Calculated properties

Within GGA-PBEsol, Rh1 Ta3 in No. 223 is found to have a density of states within about 0.4 eV of the Fermi energy of 0.670 states/eV per atom. ordered Fe2In0.5Ga0.5 in No. 164 ((1,1) superlattice) was studied in r²SCAN, where its density of states within about 0.4 eV of the Fermi energy equals 0.339 states/eV per atom, its spin polarization near E_F equals -1.22 %, its isotropic shear modulus μ (Hill approximation) equals 57.52 GPa, its Hill-averaged Young's modulus equals 152.2 GPa, its elastic stiffness coefficient c11 equals 265.2 GPa and its elastic stiffness coefficient c12 equals 101.7 GPa. Co1 Fe1 Ni2 Pt2 in No. 187 ((1,1) superlattice) was studied in PBEsol+SOC, where its density of states within about 0.4 eV of the Fermi energy equals 1.026 states/eV per atom, its largest local magnetic moment (spin contribution) equals 2.866 μB and its magnitude of the largest atomic orbital magnetic moment equals 0.114 μB. Within HSE, C1 N1 Ta1 Ti1 in No. 12 is found to have a density of states within about 0.4 eV of the Fermi energy of 0.295 states/eV per atom. Within vdW-DF-cx, MoSi2-type Au2Al is found to have a density of states within about 0.4 eV of the Fermi energy of 0.236 states/eV per atom. MnP-type ZrTe in Pnma was studied in AM05, where its density of states within about 0.4 eV of the Fermi energy equals 0.508 states/eV per atom. Within HSEsol, Cr1 P1 in No. 194 is found to have a density of states within about 0.4 eV of the Fermi energy of 0.298 states/eV per atom. Ge1 Hf2 N4 O2 Zr1 in No. 99 ((1,1) superlattice) was studied in N12, where its density of states within about 0.4 eV of the Fermi energy equals 0.055 states/eV per atom. Within r²SCAN, Co1 Cu6 Ir1 Ni1 Pt1 in No. 1 ((2,2) superlattice) is found to have a density of states within about 0.4 eV of the Fermi energy of 0.543 states/eV per atom, a spin polarization near E_F of -18.59 % and a largest local magnetic moment (spin contribution) of 1.886 μB. Within r²SCAN, Mn1 Ni1 Se2 in No. 115 is found to have a density of states within about 0.4 eV of the Fermi energy of 0.666 states/eV per atom. Within DFT-LDA, hcp Ta in P63/mmc is found to have a density of states within about 0.4 eV of the Fermi energy of 1.232 states/eV per atom. Within AM05, Ge1 Sc1 Ti1 in No. 129 is found to have a density of states within about 0.4 eV of the Fermi energy of 0.907 states/eV per atom. S1 Zr1 in No. 194 was studied in rSCAN, where its density of states within about 0.4 eV of the Fermi energy equals 0.383 states/eV per atom. Ag3Pt in Pm-3m was studied in HSE12s (remark: doubtful), where its density of states within about 0.4 eV of the Fermi energy equals 0.220 states/eV per atom. Within GGA-PBEsol, ordered Ta0.5Nb0.5Pd in No. 49 ((2,2) superlattice) is found to have a density of states within about 0.4 eV of the Fermi energy of 0.709 states/eV per atom. ordered ScTe0.5Se0.5 in No. 160 was studied in GGA-PBEsol, where its density of states within about 0.4 eV of the Fermi energy equals 0.429 states/eV per atom. As2 Ga3 In3 Sb4 in No. 21 ((1,1) superlattice) was studied in r²SCAN, where its density of states within about 0.4 eV of the Fermi energy equals 0.373 states/eV per atom. ordered Cd0.5Hg0.5SnSe in No. 49 ((1,1) superlattice) was studied in GGA-PBEsol (remark: doubtful), where its density of states within about 0.4 eV of the Fermi energy equals 0.182 states/eV per atom. Within GGA-PBEsol, MnCo6Pt in Pmm2 (remark: doubtful) is found to have a density of states within about 0.4 eV of the Fermi energy of 1.210 states/eV per atom, a spin polarization near E_F of -25.58 % and a largest local magnetic moment (spin contribution) of 1.657 μB. ordered Zr0.5Ti0.5Mn2 in No. 216 was studied in r²SCAN (remark: doubtful), where its density of states within about 0.4 eV of the Fermi energy equals 0.876 states/eV per atom, its spin polarization near E_F equals 31.20 % and its largest local magnetic moment (spin contribution) equals 1.816 μB. Ca1 Ge1 Pd2 Si1 in No. 129 was studied in HISS, where its density of states within about 0.4 eV of the Fermi energy equals 0.347 states/eV per atom. Al2 Gd1 In1 in No. 123 was studied in DFT-LDA, where its density of states within about 0.4 eV of the Fermi energy equals 0.528 states/eV per atom, its spin polarization near E_F equals -35.74 % and its largest local magnetic moment (spin contribution) equals 6.933 μB. As4 Mn1 Ru1 in No. 10 was studied in r²SCAN, where its density of states within about 0.4 eV of the Fermi energy equals 0.303 states/eV per atom, its spin polarization near E_F equals -44.40 % and its largest local magnetic moment (spin contribution) equals 2.726 μB. Within WC, Hf1 In1 Ti3 Zr3 in No. 156 ((2,2) superlattice) is found to have a density of states within about 0.4 eV of the Fermi energy of 1.180 states/eV per atom.